Computed values

Q: What does DFT-PBEsol give for H_i at the 71° mixed 1/2⟨111⟩ dislocation in Ta (Im-3m) (slip vector 1/2⟨111⟩ on (110), line sense along ⟨111⟩, one defect per 8.5 Å of dislocation length)?
A: The nearest-neighbor distance of H at the dislocation core is 1.97 Å, the q_Löwdin(H) at the dislocation core is -0.12 e, the distance from the dislocation core center to the most stable site is 2.3 Å and the Voronoi excess volume of its most favourable core site before segregation is 5.6 %.